Simulation summary

At the r2SCAN meta-GGA level, 4H-BaMnO3 shows a magnetization μ_0M (r2SCAN) of 0.00 T.